Calculated properties

Crystal & Symmetry & Case & Theory & Remark & Result \\
\hline
orthorhombic manganese monoarsenide & Pnma, #62 & (100) face, film thickness 10.8 Å & PBEsol & - & mean density of states in a window of roughly ±0.2 eV centred on E_F 0.565 states/eV per atom; DOS spin polarization near E_F -30.16 %; maximum atom-resolved spin moment 3.039 μB \\
CoCuSi2 & Pmn21 & (010) surface, 5.2 Å film & PBE & - & mean density of states in a window of roughly ±0.2 eV centred on E_F 0.786 states/eV per atom \\
tetragonal LuNi4P2 & P4_2/mnm, #136 & (001) face, film thickness 3.5 Å & r2SCAN & doubtful & mean density of states in a window of roughly ±0.2 eV centred on E_F 0.704 states/eV per atom \\
NaCl-type lutetium monosulfide & - & (001) face, film thickness 5.3 Å & PBEsol & doubtful: the k-mesh, or the interpolation on it, may be too coarse & mean density of states in a window of roughly ±0.2 eV centred on E_F 0.365 states/eV per atom \\
orthorhombic W2MoSi6 & Fmmm, #69 & (001) face, film thickness 6.8 Å & PBE & - & mean density of states in a window of roughly ±0.2 eV centred on E_F 0.694 states/eV per atom \\
hexagonal PdNiSi & P-62m, #189 & - & r2SCAN & - & mean density of states in a window of roughly ±0.2 eV centred on E_F 0.232 states/eV per atom \\
C54-titanium disilicide & - & (001) face, film thickness 4.2 Å & LDA & - & mean density of states in a window of roughly ±0.2 eV centred on E_F 0.789 states/eV per atom \\
HfZrC2 & P4/nmm & (100) surface, 9.8 Å film & PBEsol & - & mean density of states in a window of roughly ±0.2 eV centred on E_F 0.356 states/eV per atom \\
MnZn & Pm-3m & (110) surface, 8.3 Å film & LDA & - & mean density of states in a window of roughly ±0.2 eV centred on E_F 1.009 states/eV per atom; DOS spin polarization near E_F -60.06 %; maximum atom-resolved spin moment 3.087 μB \\
monoclinic InPb & C2/m, #12 & - & PBEsol & - & mean density of states in a window of roughly ±0.2 eV centred on E_F 0.437 states/eV per atom; mean carrier speed at the Fermi energy 12.27 10⁵ m/s \\
tetragonal YBa2Cu3O6 & P4/mmm & (101) surface, 11.1 Å film & PW91 & - & mean density of states in a window of roughly ±0.2 eV centred on E_F 0.430 states/eV per atom \\
rock-salt lanthanum monophosphide & Fm-3m, #225 & - & PW91 & doubtful & mean density of states in a window of roughly ±0.2 eV centred on E_F 0.097 states/eV per atom \\
In2GaAsSb2 & Imm2 & (010) surface, 11.4 Å film & PBEsol & doubtful & mean density of states in a window of roughly ±0.2 eV centred on E_F 0.447 states/eV per atom \\
WMo2 & C2/m & (010) surface, 8.9 Å film & PBEsol & - & mean density of states in a window of roughly ±0.2 eV centred on E_F 0.874 states/eV per atom \\
orthorhombic chromium tetraboride & Pnnm, #58 & - & LDA & - & mean density of states in a window of roughly ±0.2 eV centred on E_F 0.089 states/eV per atom \\
Hg2In & I4/mmm & (100) surface, 5.5 Å film & PBEsol & - & mean density of states in a window of roughly ±0.2 eV centred on E_F 0.571 states/eV per atom \\